PET-OMat-S (machine-learned potential) gives a (010)-oriented surface of AuPd₂Ca₃ (Cmmm) (7.4 Å thick layer) a specific surface energy of 0.7 J/m². vdW-DF predicts that a (110)-oriented surface of Al₄CuNi₂Pt (P4mm) (10.3 Å thick layer) (remark: doubtful: it includes the strain energy of another functional's geometry) has a specific surface energy of 1.1 J/m². HSE06 predicts that a (101̄0)-oriented surface of CuPt₃ (R3̄m) (5.5 Å thick layer) (remark: doubtful: it includes the strain energy of another functional's geometry) has a specific surface energy of 2.0 J/m². MACE-MPA-0 (machine-learned potential) gives the (11-20) surface of VZrCN (R-3m) (4.6 Å film) a specific surface energy of 2.4 J/m². PBEsol predicts that a (110)-oriented surface of W₃V (Fm3̄m) (8.8 Å thick layer) has a specific surface energy of 3.5 J/m². LDA gives a (100)-oriented surface of KGeNO (Pca2₁) (14.4 Å thick layer) (remark: doubtful: it includes the strain energy of another functional's geometry) a specific surface energy of 1.0 J/m². r2SCAN+SOC gives the (100) surface of TaAl (I41/amd) (9.8 Å film) (remark: doubtful: it includes the strain energy of another functional's geometry) a specific surface energy of 2.3 J/m². HSE06 predicts that a (001)-oriented surface of MoTi₄N₄ (I4/m) (8.4 Å thick layer) (remark: doubtful: it includes the strain energy of another functional's geometry) has a specific surface energy of 1.8 J/m². BLYP gives a (110)-oriented surface of Al₂Ca₃Ge₄ (C2/m) (7.7 Å thick layer) (remark: doubtful: it includes the strain energy of another functional's geometry) a specific surface energy of 0.6 J/m². PBEsol gives the (10-10) surface of Mg3VRh4 (R-3m) (5.0 Å film) a specific surface energy of 2.1 J/m². r2SCAN predicts that the (100) surface of Sr2Pt2Pd2P3 (I-4m2) (4.2 Å film) has a specific surface energy of 1.2 J/m². PBEsol gives a (101̄0)-oriented surface of cobalt (P6/mmm) (11.2 Å thick layer) a specific surface energy of 2.6 J/m². When Co (Fm-3m) is measured, the mean surface energy is 1.95 J/m² (solid-vapour, near melting point).